{"formula": "vacuum-separated ZrO2 (101) slab containing 6 cation planes and constructed from the tetragonal structure (space group P42/nmc)", "case": "indexed using lattice constants 3.6 × 3.6 × 5.2 Å, uncoated, 1 V_O and 1 Zr-site Be per lateral cell of 45 Å², dopants confined to the second cation plane from the top", "xc": "r²SCAN on r²SCAN+rVV10 geometries", "remark": "the same calculation in r2SCAN+rVV10 missed its lab check; the doped film is only metastable; the doped film is only metastable with the dopants in the middle", "segregation energy per Be atom from the film center, negative if favored [eV per Be]": -0.885}